According to r²SCAN, Mg3Cd5S5Te3 (No. 156) has a ΔH_f of -0.95 eV atom⁻¹.
According to BEEF-vdW, Ga4As2PSb (No. 82) has a ΔH_f of -0.30 eV atom⁻¹.
At the mBEEF level, Ir3Ga (No. 65) shows a ΔH_f of -0.17 eV atom⁻¹.
According to AM05, TiNbNi2Zn2 (P-3m1) has a ΔH_f of -0.30 eV atom⁻¹.
At the HSE06 level, InAl2BAs4 (No. 160) (remark: doubtful: it includes the strain energy of another functional's geometry) shows a ΔH_f of -0.20 eV atom⁻¹.
According to MACE-MPA-0 (machine-learned potential), HfRh2Zn (Fm-3m) has a ΔH_f of -0.85 eV atom⁻¹.
According to optB86b-vdW, TaRuN2 (No. 51) has a ΔH_f of -0.47 eV atom⁻¹.
At the MS-PBEl level, Ti3CO8 (No. 1) (remark: doubtful: it includes the strain energy of another functional's geometry) shows a ΔH_f of -2.41 eV atom⁻¹.